the gas-phase ligand exchange RuOF4 + SiH(CH3)3 → RuH(O)F3 + SiF(CH3)3
functional: r²SCAN-D4//ωB97X-D3(BJ)
remark: not checked against measurements; a lower saddle may exist
singlet TS enthalpy relative to isolated reactants (T = 298 K): 9.4 kJ mol⁻¹

exchange reaction SiHCl(CH3)2(g) + Al(CH3)3(g) → SiH(CH3)3(g) + Al(CH3)2Cl(g)
functional: PBE0-D3(BJ)//ωB97X-D3(BJ)
remark: not checked against measurements
singlet TS enthalpy relative to isolated reactants (T = 298 K): 69.4 kJ mol⁻¹

gas-phase abstraction Rh(EtCp)(chd) + CH3 → Rh(cyclo[CH2CHCHCHCHCH])(EtCp) + CH4, chd: 1,3-cyclohexadiene
functional: ωB97M-V//ωB97X-D3(BJ)
remark: this method missed its lab check on activation energies
enthalpic barrier at 298 K from infinitely separated reactants along the doublet reaction path: 31.2 kJ mol⁻¹

the gas-phase protolysis Al(CH3CH(CH3)O)(CH3)2 + CH3OH → Al(CH3CH(CH3)O)(CH3O)(CH3) + CH4
functional: ωB97M-V//ωB97X-D3(BJ)
remark: this method missed its lab check on activation energies
singlet TS enthalpy relative to isolated reactants (T = 298 K): -14.9 kJ mol⁻¹

reaction of SiHCl2I with HI to form SiCl2I2 and H2 in the gas phase
functional: CCSD(T)//ωB97X-D3(BJ)
remark: the same calculation in ωB97M-V missed its lab check on activation energies; its basis overbinds saddles with such heavy atoms, so the barrier is probably too low
singlet TS enthalpy relative to isolated reactants (T = 298 K): 184.5 kJ mol⁻¹

gas-phase protolysis MoH2Cp2 + CH3CH(CH3)OH → MoH(CH3CH(CH3)O)Cp2 + H2
functional: ωB97M-V//ωB97X-D3(BJ)
remark: this method missed its lab check on activation energies
singlet TS enthalpy relative to isolated reactants (T = 298 K): 230.1 kJ mol⁻¹

gas-phase abstraction Mo(PhMe)2 + CH3 → Mo(cyclo[C(CH2)CHCHCHCHCH])(PhMe) + CH4
functional: ωB97M-V//ωB97X-D3(BJ)
remark: this method missed its lab check on activation energies
enthalpic barrier at 298 K from infinitely separated reactants along the doublet reaction path: 50.0 kJ mol⁻¹

reaction of WF6 with CH3SH to form W(CH3S)F5 and HF in the gas phase
functional: ωB97M-V//ωB97X-D3(BJ)
remark: this method missed its lab check on activation energies
singlet TS enthalpy relative to isolated reactants (T = 298 K): 94.9 kJ mol⁻¹

(EtCp)Rh(CO)2 + HCl gas-phase protolysis to RhCl(CO)2 + EtCpH, EtCpH: 1-ethylcyclopentadiene
functional: PW6B95-D3(BJ)//ωB97X-D3(BJ)
remark: the same calculation in ωB97M-V missed its lab check on activation energies; the saddle lies below the separated products
singlet TS enthalpy relative to isolated reactants (T = 298 K): 92.0 kJ mol⁻¹

gas-phase abstraction Ru(EtCp)2 + F → Ru(cyclo[C(CHCH3)CHCHCHCH])(EtCp) + HF
functional: PBE0-D3(BJ)//ωB97X-D3(BJ)
remark: the same calculation in ωB97M-V missed its lab check on activation energies
enthalpic barrier at 298 K from infinitely separated reactants along the doublet reaction path: -133.3 kJ mol⁻¹

bimolecular gas-phase abstraction step NH2 + Ti(CH3)Cl3 → NH3 + Ti(CH2)Cl3
functional: PW6B95-D3(BJ)//ωB97X-D3(BJ)
remark: the same calculation in ωB97M-V missed its lab check on activation energies
enthalpic barrier at 298 K from infinitely separated reactants along the doublet reaction path: 18.0 kJ mol⁻¹

reaction of W(CH3)5(OH) with H2O to form W(CH3)4(OH)2 and CH4 in the gas phase
functional: r²SCAN-D4//ωB97X-D3(BJ)
remark: the same calculation in ωB97M-V missed its lab check on activation energies
singlet TS enthalpy relative to isolated reactants (T = 298 K): 26.0 kJ mol⁻¹

the gas-phase ligand exchange ZrHCl3 + SiH4 → ZrH2Cl2 + SiH3Cl
functional: CCSD(T)//ωB97X-D3(BJ)
remark: not checked against measurements; the saddle lies below the separated products; its basis overbinds saddles with such heavy atoms, so the barrier is probably too low
singlet TS enthalpy relative to isolated reactants (T = 298 K): 98.1 kJ mol⁻¹

abstraction reaction IrH(CO)4 + Cl → Ir(CO)4 + HCl in the gas phase
functional: CCSD(T)//ωB97X-D3(BJ)
remark: the same calculation in ωB97M-V missed its lab check on activation energies; strong spin-orbit coupling is left out; its basis overbinds saddles with such heavy atoms, so the barrier is probably too low
enthalpic barrier at 298 K from infinitely separated reactants along the doublet reaction path: -37.6 kJ mol⁻¹

gas-phase reaction of RuF5 with (CH3)2NNH2 to form Ru(CH3N(CH3)NH)F4 by proton transfer and HF elimination
functional: ωB97M-V//ωB97X-D3(BJ)
remark: this method missed its lab check on activation energies
Δ‡H at 298 K (quartet path, vs. separated reactants): -154.1 kJ mol⁻¹

the gas-phase insertion Pt(CH3)2(CO)2 + SiF2 → Pt(SiF2CH3)(CH3)(CO)2
functional: CCSD(T)//ωB97X-D3(BJ)
remark: the same calculation in ωB97M-V missed its lab check on activation energies; its basis overbinds saddles with such heavy atoms, so the barrier is probably too low
singlet TS enthalpy relative to isolated reactants (T = 298 K): 3.8 kJ mol⁻¹

reaction of IrCl3 with HCOOH to form Ir(HCOO)Cl2 and HCl in the gas phase
functional: r²SCAN-D4//ωB97X-D3(BJ)
remark: the same calculation in ωB97M-V missed its lab check on activation energies; strong spin-orbit coupling is left out
Δ‡H at 298 K (triplet PES, referenced to separated reactants): -14.6 kJ mol⁻¹

the gas-phase protolysis SnClF + HF → SnF2 + HCl
functional: PBE0-D3(BJ)//ωB97X-D3(BJ)
remark: the same calculation in ωB97M-V missed its lab check on activation energies; the saddle lies below the separated products
singlet TS enthalpy relative to isolated reactants (T = 298 K): -11.2 kJ mol⁻¹

formation of IrH(CH3O)Cl3 from IrCl3 and CH3OH by gas-phase oxidative addition
functional: PW6B95-D3(BJ)//ωB97X-D3(BJ)
remark: the same calculation in ωB97M-V missed its lab check on activation energies; strong spin-orbit coupling is left out
Δ‡H at 298 K (triplet PES, referenced to separated reactants): 47.3 kJ mol⁻¹

exchange reaction VOCl3(g) + SiH(CH3)3(g) → VH(O)Cl2(g) + SiCl(CH3)3(g)
functional: r²SCAN-D4//ωB97X-D3(BJ)
remark: not checked against measurements
singlet TS enthalpy relative to isolated reactants (T = 298 K): 71.1 kJ mol⁻¹

reaction of Al(CH3)3 with HBr to form Al(CH3)2Br and CH4 in the gas phase
functional: PBE0-D3(BJ)//ωB97X-D3(BJ)
remark: the same calculation in ωB97M-V missed its lab check on activation energies
singlet TS enthalpy relative to isolated reactants (T = 298 K): -17.6 kJ mol⁻¹

the gas-phase abstraction Zn(CH3)2 + Cl → Zn(CH2)(CH3) + HCl
functional: PW6B95-D3(BJ)//ωB97X-D3(BJ)
remark: the same calculation in ωB97M-V missed its lab check on activation energies; the saddle lies below the separated products
enthalpic barrier at 298 K from infinitely separated reactants along the doublet reaction path: -31.0 kJ mol⁻¹